First-principles data

ScBC (space group P6₃/mmc), (112̄0) facet, 7.3 Å film
functional: DFT-LDA
remark: doubtful: it includes the strain energy of another functional's geometry
surface energy: 2.99 J/m^2

HfNbCN (space group R3m), (112̄0) facet, 9.5 Å film
functional: r²SCAN
remark: doubtful: it includes the strain energy of another functional's geometry
surface energy: 2.98 J/m^2

tin triphosphide (space group R3̄m), (101̄1) facet, 10.9 Å film
functional: GGA-PBEsol
surface energy: 0.42 J/m^2

InAuSb2 (space group P3m1), (11-20) surface, 4.3 Å film
functional: PET-OMat-S (machine-learned potential)
surface energy: 0.30 J/m^2

ordered Mg₀.₅Zn₀.₅Se (space group R3m), (112̄0) facet, 16.6 Å film
functional: r²SCAN
surface energy: 0.46 J/m^2

thorium oxysulfide (space group P4/nmm), (100) facet, 5.9 Å film
functional: TPSS
remark: doubtful: it includes the strain energy of another functional's geometry
surface energy: 1.17 J/m^2

LiCuHBr (space group R3m), (112̄0) facet, 7.5 Å film
functional: PET-OMat-S (machine-learned potential)
surface energy: 0.09 J/m^2

ordered Sn₀.₅Ge₀.₅S (space group Cm), (010) facet, 5.9 Å film
functional: GGA-PBE
surface energy: 0.26 J/m^2